DFT results

Eu4B4O11F2 in C2/c, monoclinic | r2SCAN | electrons per atom (filled shells, O 2p): 4.8 | band centre from the valence band top (filled shells, O 2p): -2.91 eV | electrons per atom (filled shells, F 2p): 5.6 | band centre from the valence band top (filled shells, F 2p): -3.82 eV